formula & symmetry & system & functional & remark & result & experiment \\
\hline
Ti₁₂Cd₂TlSn & P-6m2 & - & MACE-MPA-0 (machine-learned potential) & - & polycrystalline shear modulus in the Voigt-Reuss-Hill approximation 24.29 GPa; Hill-averaged Young's modulus 67.88 GPa; C11 142.6 GPa; C12 122.3 GPa; C13 66.07 GPa; C33 195.8 GPa & - \\
TiCuAl₂ & P4/mmm & lattice fixed to that of CoCuAl₂ & SevenNet-0 (machine-learned potential) & doubtful: it relaxed to a cell whose proportions differ from the given one's by over 8% & polycrystalline shear modulus in the Voigt-Reuss-Hill approximation 57.88 GPa; Hill-averaged Young's modulus 160.1 GPa; C11 354.2 GPa; C12 171.3 GPa; C13 222.3 GPa; C33 217.8 GPa & - \\
strontia & Fm-3m & lattice fixed to that of BaO & PET-OMAD-S (machine-learned potential) & - & polycrystalline shear modulus in the Voigt-Reuss-Hill approximation 26.21 GPa; Hill-averaged Young's modulus 60.15 GPa; C11 40.47 GPa; C12 22.41 GPa; C44 51.55 GPa & unstrained SrO (cubic, Fm-3m): shear modulus 59 GPa (polycrystal, 293 K), Young's modulus 143 GPa (polycrystal, 293 K) \\
MgVPBr & P4/mmm & - & PET-OMat-S (machine-learned potential) & - & polycrystalline shear modulus in the Voigt-Reuss-Hill approximation 36.17 GPa; Hill-averaged Young's modulus 90.13 GPa & - \\